DFT results

Formula, Symmetry, Case, Method, Remark, net magnetization [μ_B/atom]
ScVCr2O6, R3, -, HSE06, not the ground state, 0.8
IrCuO4, Cmmm, -, r2SCAN-L, -, 0.2
MnTiZr6, P-6m2, -, r2SCAN, -, 0.5
Co4Pt5Cd, P4/mmm, same cell size and shape as Co4Pt5Zn, HSE06, -, 1.0
ScCu2TaO6, R3, -, AM05, doubtful, 0.2
CrPd3, I4/mmm, ε_biax = -1.6% in the (001) plane, PBEsol+SOC, -, 0.6
Fe6AlGe, P4/mmm, -, r2SCAN+rVV10, -, 1.8
Ag2MnSnS4, I-4, -, optB88-vdW, -, 0.0
CoNi3Ag4, R3m, -, PBEsol, -, 0.4
Ti4CoAu, P4/mmm, -, OFR2, -, 0.1
MnFe3, Fm-3m, -, PBEsol, -, 1.8
MgCoFe2B, P4/mmm, -, r2SCAN, -, 1.2